DFT results

HSE06 run on SrSnBr6 (Fm-3m, cubic) finished: lowest ω_opt(Γ) (< 0 if imaginary) = -33.42 cm^-1
MEAM (force field) run on PtNi5 (P-6m2, hexagonal), +0.75% biaxial strain parallel to (0001) finished: lowest ω_opt(Γ) (< 0 if imaginary) = 59.20 cm^-1
PBEsol run on Li3AgCl4 (R3m, rhombohedral) finished: lowest ω_opt(Γ) (< 0 if imaginary) = 23.18 cm^-1, ⟨ε∞⟩ = 2.875, static refractive index n(0) averaged over directions = 1.696, optical anisotropy Δn (ne − no) = -0.008
HSE06 run on Pb5HgSe3Te3 (P3m1, trigonal) finished: lowest ω_opt(Γ) (< 0 if imaginary) = -25.48 cm^-1
r2SCAN run on Mo3WO12 (Cm, monoclinic), -1.2% biaxial strain parallel to (001) finished: lowest ω_opt(Γ) (< 0 if imaginary) = -90.07 cm^-1
PBEsol run on BeZn2HgTe4 (P-42m) finished: lowest ω_opt(Γ) (< 0 if imaginary) = 35.82 cm^-1
HISS run on Ni2AgZn (Fm-3m, cubic), external pressure of 16 GPa finished: lowest ω_opt(Γ) (< 0 if imaginary) = 202.3 cm^-1
PET-MAD-S 1.6 (machine-learned potential) run on CdHg4S3Te2 (R3m, rhombohedral), fixed MgHg4S3Te2 cell finished: lowest ω_opt(Γ) (< 0 if imaginary) = 16.29 cm^-1
r2SCAN run on Mg5HgO6 (P2/m, monoclinic) finished: lowest ω_opt(Γ) (< 0 if imaginary) = 86.22 cm^-1, isotropic average of the lattice thermal conductivity tensor at room temperature = 4.731 W m-1 K-1, isotopically pure lattice thermal conductivity κ_pure at room temperature, averaged over x, y and z = 4.796 W m-1 K-1
HISS run on CdZn2Ga (P4/mmm) finished: lowest ω_opt(Γ) (< 0 if imaginary) = 47.76 cm^-1
PBEsol run on Ge3O4 (Pbam, orthorhombic) finished: lowest ω_opt(Γ) (< 0 if imaginary) = 84.89 cm^-1, isotropic average of the lattice thermal conductivity tensor at room temperature = 9.432 W m-1 K-1, isotopically pure lattice thermal conductivity κ_pure at room temperature, averaged over x, y and z = 9.727 W m-1 K-1
PET-MAD-S 1.6 (machine-learned potential) run on CdHgTeSe (Cm, monoclinic) finished: lowest ω_opt(Γ) (< 0 if imaginary) = 18.17 cm^-1
r2SCAN run on BiSe2 (Ibam, orthorhombic) finished: lowest ω_opt(Γ) (< 0 if imaginary) = -26.72 cm^-1
PET-OMat-S (machine-learned potential) run on Sc2MnNbO7 (Cm, monoclinic) finished: lowest ω_opt(Γ) (< 0 if imaginary) = 81.07 cm^-1
PBEsol run on double perovskite Ba2ScNbO6 finished: lowest ω_opt(Γ) (< 0 if imaginary) = 81.67 cm^-1, ⟨ε∞⟩ = 5.245, static refractive index n(0) averaged over directions = 2.290, optical anisotropy Δn (ne − no) = 0.000
PBEsol run on BaPdSiGe2 (I4mm), +3% biaxial strain in the (100) plane finished: lowest ω_opt(Γ) (< 0 if imaginary) = 97.03 cm^-1
PBEsol run on RbLiO6 (C2/m, monoclinic) finished: lowest ω_opt(Γ) (< 0 if imaginary) = -199.5 cm^-1
PBEsol run on ZrNbAl4 (F-43m, cubic), +1% biaxial strain parallel to (001) finished: lowest ω_opt(Γ) (< 0 if imaginary) = 133.6 cm^-1
MACE-MPA-0 (machine-learned potential) run on Ir2CoNi (C2/m, monoclinic) finished: lowest ω_opt(Γ) (< 0 if imaginary) = 105.8 cm^-1
HSE06 run on Ru2PtCuAl2 (C2) finished: lowest ω_opt(Γ) (< 0 if imaginary) = 92.86 cm^-1
CHGNet 0.3.0 (machine-learned potential) run on Ta2Li (P21/m, monoclinic), external pressure of 20 GPa finished: lowest ω_opt(Γ) (< 0 if imaginary) = 55.03 cm^-1
r2SCAN run on SrAl2Se4 (Cccm) finished: lowest ω_opt(Γ) (< 0 if imaginary) = 48.57 cm^-1, isotropic average of the lattice thermal conductivity tensor at room temperature = 2.434 W m-1 K-1, isotopically pure lattice thermal conductivity κ_pure at room temperature, averaged over x, y and z = 2.471 W m-1 K-1
PBEsol run on V3MoSi2 (Cmmm, orthorhombic), fixed Ti3MoSi2 cell finished: lowest ω_opt(Γ) (< 0 if imaginary) = 128.1 cm^-1
PET-OMat-S (machine-learned potential) run on NbRu4Mo (P-6m2) finished: lowest ω_opt(Γ) (< 0 if imaginary) = 91.22 cm^-1